At the PET-MAD-S 1.6 (machine-learned potential) level, La2SiO5 (lanthanum oxyorthosilicate) (No. 141) shows a mean atomic volume of 17.1 Å3/atom.

According to MS-PBEl, Mg2CdZn2S5 (I-4m2) has a mean atomic volume of 22.4 Å3/atom.